Simulation summary

rhombohedral B₂BiNaO₆ (R-3)
functional: r2SCAN
V/N: 11.4 Å3/atom

trigonal Ba₂LaLi₂N₃ (P3m1)
functional: r2SCAN
V/N: 20.7 Å3/atom